DFT results

Compound & Symmetry & Functional & Remark & Magnetic moment [Bohr magnetons per atom] \\
\hline
Cs$_{16}$Rb$_8$La$_8$H$_4$OF$_{42}$ & P1, triclinic & r2SCAN & - & 0.00 \\
LaCo3Ni2 & P6/mmm & r2SCAN & the magnetic order is undecided & 0.85 \\
W7N8 & Ama2 & r2SCAN & - & 0.00 \\
orthorhombic barium platinate & Pnma & r2SCAN & - & 0.00 \\
Ca$_7$AgGe$_7$(PF$_6$)F$_{42}$ & R3, rhombohedral & r2SCAN & - & 0.00 \\
MgHfN$_2$ & I4$_1$/amd, tetragonal & HSE06 & - & 0.00 \\
Li$_4$Cd$_2$P$_2$Se & P$\bar{3}$m1, trigonal & r2SCAN & - & 0.00 \\
KErSi$_2$O$_6$ & C2/c, monoclinic & r2SCAN & 4f moments left out & 0.00 \\